Crystal; Space group; System; Functional; 365 nm refractive index (RI) of the film; Optical constant k of the film at 365 nm
BiCoTeO₆; P3̄1c, #163; gap: G0W0, wavelength: 365, period: 100, width: 30, height: 150; r2SCAN with the gap of G0W0@r2SCAN, with independent particles; 2.64; 0.35
Sc₃Co₄P₄; Immm, #71; gap: HSE06, wavelength: 365, period: 100, width: 30, height: 150; PBEsol, with independent particles; 2.67; 2.33
rhombohedral Sb₂Te₃; R3̄m, #166; gap: own, wavelength: 365, period: 100, width: 30, height: 150; r2SCAN+D4, with independent particles; 1.12; 3.88
ScOsGe; P6̄2m, #189; gap: HSE06, wavelength: 365, period: 100, width: 30, height: 200; r2SCAN, with independent particles; 3.67; 3.01
Sc₂(TeO₃)₃; P2₁/c, #14; gap: HSE06, wavelength: 365, pitch: 164, height: 229; r2SCAN with the gap of HSE06, with independent particles; 2.15; 0.00
Ni3AlO6; P21/m; gap: own, wavelength: 365, period: 100, width: 30, height: 150; r2SCAN, with independent particles; 2.28; 1.49
SmCuSb₂; P4/nmm, #129; gap: HSE06, wavelength: 365, period: 100, width: 30, height: 150; PBEsol, with independent particles; 2.38; 3.17